antiparallel bilayer of MgCl2 on H-MoTe2 in AbA CbA stacking, sites labeled bottom to top, uppercase for anions and lowercase for cations, strained to the same lattice parameter; HSE06-D3(BJ) on r²SCAN+rVV10 geometries (remark: not checked against measurements); electrostatic potential jump from the vacuum below to the vacuum above 153.8 mV
bilayer of WSSe (Se-W-S from the bottom) on MoSSe (Se-Mo-S from the bottom) in AbA CaC stacking, sites labeled bottom to top, uppercase for anions and lowercase for cations, strained to the same lattice parameter; optB86b-vdW (remark: not checked against measurements); electrostatic potential jump from the vacuum below to the vacuum above -1281.5 mV; interlayer shear frequency ωS in the rigid-layer model 19.0 1/cm; interlayer breathing frequency ωLB in the rigid-layer model 30.2 1/cm
4-layer stack of InSe in AbbA CaaC BccB CbbC stacking, sites labeled bottom to top, uppercase for anions and lowercase for cations; HSE06-D3(BJ) on r²SCAN+rVV10 geometries (remark: not checked against measurements); electrostatic potential jump from the vacuum below to the vacuum above -1.5 mV; 2D polarization Pz (+z upward, normal to the layers) -0.013 pC/m
bilayer of H-MoSTe (Te-Mo-S from the bottom) on MoSe2 in AbA AcA stacking, sites labeled bottom to top, uppercase for anions and lowercase for cations, strained to the same lattice parameter; rev-vdW-DF2 (remark: not checked against measurements); electrostatic potential jump from the vacuum below to the vacuum above -1356.2 mV
H-WSTe on MoSe2 (bilayer, AbA CaC, S-W-Te bottom to top), sites labeled bottom to top, uppercase for anions and lowercase for cations, strained to the same lattice parameter; optB86b-vdW (remark: not checked against measurements); electrostatic potential jump from the vacuum below to the vacuum above 1444.2 mV; interlayer shear frequency ωS in the rigid-layer model 15.6 1/cm; interlayer breathing frequency ωLB in the rigid-layer model 27.9 1/cm
H-WSTe on WSe2 (bilayer, AbA CaC, Te-W-S bottom to top), sites labeled bottom to top, uppercase for anions and lowercase for cations, strained to the same lattice parameter; rev-vdW-DF2 (remark: not checked against measurements); electrostatic potential jump from the vacuum below to the vacuum above -1260.8 mV; interlayer shear frequency ωS in the rigid-layer model 15.3 1/cm; interlayer breathing frequency ωLB in the rigid-layer model 25.1 1/cm
5-layer stack of BN in Ab Ba Cb Ba Ab stacking, sites labeled bottom to top, uppercase for anions and lowercase for cations; HSE06-D3(BJ) on r²SCAN+rVV10 geometries (remark: not checked against measurements); electrostatic potential jump from the vacuum below to the vacuum above 0.0 mV; 2D polarization Pz (+z upward, normal to the layers) 0.000 pC/m
WSSe-on-MoSe2 heterobilayer in AbA CaC registry (S-W-Se with S at the interface), sites labeled bottom to top, uppercase for anions and lowercase for cations, strained to the same lattice parameter; HSE06-D3(BJ) on r²SCAN+rVV10 geometries (remark: not checked against measurements); electrostatic potential jump from the vacuum below to the vacuum above 762.0 mV
an antiparallel bilayer of ZrS2 on GaSe in AbbA BaC stacking, sites lettered from the bottom, anions in capitals, strained to a common lattice; rev-vdW-DF2 (remark: not checked against measurements); electrostatic potential jump from the vacuum below to the vacuum above -67.4 mV; interlayer shear frequency ωS in the rigid-layer model 12.9 1/cm; interlayer breathing frequency ωLB in the rigid-layer model 32.2 1/cm
3-layer stack of H-MoTe2 in AbA BcB CaC stacking, sites labeled bottom to top, uppercase for anions and lowercase for cations; HSE06-D3(BJ) on r²SCAN+rVV10 geometries (remark: not checked against measurements); electrostatic potential jump from the vacuum below to the vacuum above -103.7 mV; 2D polarization Pz (+z upward, normal to the layers) -0.918 pC/m
bilayer of MoSSe (S-Mo-Se from the bottom) midway between AbA BcB and AbA CaC stacking, sites labeled bottom to top, uppercase for anions and lowercase for cations; rev-vdW-DF2 (remark: not checked against measurements); electrostatic potential jump from the vacuum below to the vacuum above 1386.4 mV
an antiparallel bilayer of HfS2 on H-MoTe2 in AbA AcB stacking, sites lettered from the bottom, anions in capitals, strained to a common lattice; rev-vdW-DF2 (remark: not checked against measurements; rough, as the gap is nearly or fully closed); electrostatic potential jump from the vacuum below to the vacuum above -299.8 mV
parallel bilayer of GaS on H-MoTe2 in AbA BccB stacking, sites labeled bottom to top, uppercase for anions and lowercase for cations, strained to the same lattice parameter; HSE06-D3(BJ) on r²SCAN+rVV10 geometries (remark: not checked against measurements); electrostatic potential jump from the vacuum below to the vacuum above 10.9 mV
AbBcA BaCcB-stacked bilayer Ga2Se3 (α-In2Se3 structure) with the tetrahedral sides facing outward, sites labeled bottom to top, uppercase for anions and lowercase for cations; HSE06-D3(BJ) on r²SCAN+rVV10 geometries (remark: not checked against measurements); electrostatic potential jump from the vacuum below to the vacuum above 31.5 mV
bilayer of GaSe-type Ga2SSe (Se-Ga-Ga-S from the bottom) on H-MoTe2 in AbA BccB stacking, sites labeled bottom to top, uppercase for anions and lowercase for cations, strained to the same lattice parameter; rev-vdW-DF2 (remark: not checked against measurements); electrostatic potential jump from the vacuum below to the vacuum above -244.6 mV; interlayer shear frequency ωS in the rigid-layer model 15.4 1/cm; interlayer breathing frequency ωLB in the rigid-layer model 26.1 1/cm
polar AbA BcB configuration of parallel bilayer MoS2, +2% in-plane biaxial strain, sites labeled bottom to top, uppercase for anions and lowercase for cations; HSE06-D3(BJ) on r²SCAN+rVV10 geometries (remark: not checked against measurements); electrostatic potential jump from the vacuum below to the vacuum above -55.5 mV
a parallel bilayer of SnSe2 on ZrSe2 midway between AbC AbC and AbC BcA stacking, sites lettered from the bottom, anions in capitals, strained to a common lattice; optB86b-vdW (remark: not checked against measurements); electrostatic potential jump from the vacuum below to the vacuum above -17.1 mV
bilayer of α-In2Se3-type Ga2S3 (fourfold side down) in AbBcA CaAbC stacking, sites labeled bottom to top, uppercase for anions and lowercase for cations; optB86b-vdW (remark: not checked against measurements); electrostatic potential jump from the vacuum below to the vacuum above -2802.5 mV; interlayer shear frequency ωS in the rigid-layer model 15.0 1/cm; interlayer breathing frequency ωLB in the rigid-layer model 29.5 1/cm
monolayer α-In2Se3 (tetrahedral side up) atop monolayer α-In2Se3 (tetrahedral side down) in the AbBcA BaCcB arrangement, +4% in-plane biaxial strain, sites labeled bottom to top, uppercase for anions and lowercase for cations; rev-vdW-DF2 (remark: not checked against measurements; rough, as the gap is nearly or fully closed); electrostatic potential jump from the vacuum below to the vacuum above 31.4 mV; interlayer shear frequency ωS in the rigid-layer model 14.2 1/cm; interlayer breathing frequency ωLB in the rigid-layer model 22.4 1/cm; average electrostatic potential at the top-layer atoms relative to the bottom-layer atoms 32.9 mV
parallel bilayer of HfS2 on GaS midway between AbbA BcA and AbbA CaB stacking, sites labeled bottom to top, uppercase for anions and lowercase for cations, strained to the same lattice parameter; HSE06-D3(BJ) on r²SCAN+rVV10 geometries (remark: not checked against measurements); electrostatic potential jump from the vacuum below to the vacuum above -3.9 mV
a parallel bilayer of HfSe2 on GaSe in AbbA AbC stacking, sites lettered from the bottom, anions in capitals, strained to a common lattice; HSE06-D3(BJ) on r²SCAN+rVV10 geometries (remark: not checked against measurements); electrostatic potential jump from the vacuum below to the vacuum above -78.4 mV
antiparallel-stacked PtS2 bilayer in the AbC AcB configuration, layers pressed together at 2 GPa, registry given from bottom to top, anions as capital letters; optB86b-vdW (remark: not checked against measurements); electrostatic potential jump from the vacuum below to the vacuum above 135.6 mV; interlayer shear frequency ωS in the rigid-layer model 25.7 1/cm; interlayer breathing frequency ωLB in the rigid-layer model 41.5 1/cm; average electrostatic potential at the top-layer atoms relative to the bottom-layer atoms 124.7 mV
antiparallel PtSe2/GaSe heterobilayer with AbbA BaC stacking (PtSe2 on top), sites labeled bottom to top, uppercase for anions and lowercase for cations, strained to the same lattice parameter; optB86b-vdW (remark: not checked against measurements); electrostatic potential jump from the vacuum below to the vacuum above -122.1 mV; interlayer shear frequency ωS in the rigid-layer model 12.8 1/cm; interlayer breathing frequency ωLB in the rigid-layer model 25.8 1/cm
5-layer stack of WSe2 in AbA BcB CaC BcB AbA stacking, sites labeled bottom to top, uppercase for anions and lowercase for cations; HSE06-D3(BJ) on r²SCAN+rVV10 geometries (remark: not checked against measurements); electrostatic potential jump from the vacuum below to the vacuum above 0.0 mV; 2D polarization Pz (+z upward, normal to the layers) 0.000 pC/m